Simulation summary

CaSrTi$_{2}$O$_{6}$ [#25]
functional: DFT (PBE)
remark: doubtful: it includes the strain energy of another functional's geometry
enthalpy of formation: -3.09 eV atom⁻¹

Ca3BPO3 [P63/mmc]
functional: DFT (PBE)
enthalpy of formation: -2.36 eV atom⁻¹

β1-Ni$_{3}$Si
functional: DFT (PBEsol)
enthalpy of formation: -0.53 eV atom⁻¹
observed: formation enthalpy = -149 kJ/mol (298 K)

Rb$_{2}$LiLuCl$_{6}$ [#166]
functional: PBE+D3(BJ)+SOC
remark: doubtful: it includes the strain energy of another functional's geometry
enthalpy of formation: -2.23 eV atom⁻¹

AlIn$_{3}$Sb$_{4}$ [#8]
functional: SCAN
remark: doubtful: it includes the strain energy of another functional's geometry
enthalpy of formation: -0.17 eV atom⁻¹

awaruite (Ni$_{3}$Fe)
functional: DFT (PBE)
remark: doubtful: it includes the strain energy of another functional's geometry
enthalpy of formation: -0.08 eV atom⁻¹

Nb$_{2}$FePt$_{3}$ [#166]
functional: DFT (PBEsol)
remark: not the ground state
enthalpy of formation: -0.31 eV atom⁻¹

Fe$_{4}$VC$_{2}$Si [#140]
functional: DFT (PBE)
enthalpy of formation: 0.00 eV atom⁻¹

ZrTiSi$_{2}$ [#187]
functional: DFT (PBE)
enthalpy of formation: -0.67 eV atom⁻¹

YScInN3 [Cmmm]
functional: RPBE
remark: doubtful: it includes the strain energy of another functional's geometry
enthalpy of formation: -0.88 eV atom⁻¹

ScAs [#194], optimized from the NiAs prototype
functional: DFT (PBEsol)
enthalpy of formation: -1.33 eV atom⁻¹
observed: ScAs (Fm-3m): formation enthalpy = -268 kJ/mol, or -1.39 eV/atom (298 K)

TlGaPAs [#160]
functional: DFT (PBEsol)
enthalpy of formation: -0.05 eV atom⁻¹

Tm$_{2}$CoIn$_{8}$ [#123]
functional: DFT (PBE)
enthalpy of formation: -0.27 eV atom⁻¹

Pt$_{3}$NiGe$_{2}$Si$_{2}$ [#6]
functional: DFT (PBE)
enthalpy of formation: -0.49 eV atom⁻¹

BaSc$_{2}$SnO$_{6}$ [#155]
functional: SevenNet-l3i5 (machine-learned potential)
enthalpy of formation: -2.64 eV atom⁻¹

Nb6BC3 [Amm2]
functional: DFT (LDA)
remark: doubtful: it includes the strain energy of another functional's geometry
enthalpy of formation: -0.34 eV atom⁻¹

TiAg3 [Pm-3m]
functional: SevenNet-0 (machine-learned potential)
enthalpy of formation: 0.08 eV atom⁻¹

NaAuRe$_{2}$O$_{8}$ [#82]
functional: SevenNet-0 (machine-learned potential)
enthalpy of formation: -1.41 eV atom⁻¹

CsInMo2O8 [P-3m1]
functional: WC
remark: doubtful: it includes the strain energy of another functional's geometry
enthalpy of formation: -2.02 eV atom⁻¹

Mg$_{2}$Zn$_{3}$O$_{5}$ [#160]
functional: PBE+D3(BJ)
remark: doubtful: it includes the strain energy of another functional's geometry
enthalpy of formation: -1.95 eV atom⁻¹

Nb$_{3}$Se$_{2}$S$_{4}$, two-dimensional crystal
functional: DFT (r2SCAN)
remark: doubtful: it includes the strain energy of another functional's geometry
enthalpy of formation: -1.14 eV atom⁻¹

InAl$_{2}$P$_{2}$As [#156]
functional: DFT (LDA)
enthalpy of formation: -0.41 eV atom⁻¹

K3ClI2 [P-3m1]
functional: WC
remark: doubtful: it includes the strain energy of another functional's geometry
enthalpy of formation: -1.73 eV atom⁻¹

WHfTe4, sheet
functional: DFT (PBE)
enthalpy of formation: -0.31 eV atom⁻¹

W$_{2}$Mo$_{2}$GeSi$_{7}$ [#99]
functional: DFT (PBEsol)
remark: doubtful: it includes the strain energy of another functional's geometry
enthalpy of formation: -0.48 eV atom⁻¹

BaHgF$_{2}$Cl$_{2}$ [#166]
functional: DFT (PBEsol)
enthalpy of formation: -1.92 eV atom⁻¹

LaYLu$_{2}$O$_{6}$ [#155]
functional: DFT (PBEsol)
remark: doubtful: it includes the strain energy of another functional's geometry
enthalpy of formation: -3.45 eV atom⁻¹

Hf$_{2}$SnO$_{6}$ [#164]
functional: DFT (PBE)
enthalpy of formation: -2.78 eV atom⁻¹

Ga$_{4}$TeSe$_{2}$S [#8]
functional: PET-OMat-S (machine-learned potential)
enthalpy of formation: -0.39 eV atom⁻¹

YbNb$_{2}$O$_{6}$ [#123]
functional: DFT (PBEsol)
enthalpy of formation: -3.04 eV atom⁻¹

Zr$_{4}$As$_{5}$P$_{3}$ [#6]
functional: PET-OMAD-S (machine-learned potential)
enthalpy of formation: -0.97 eV atom⁻¹

In4AlBP6 [P3m1]
functional: LAK
remark: doubtful: it includes the strain energy of another functional's geometry
enthalpy of formation: -0.23 eV atom⁻¹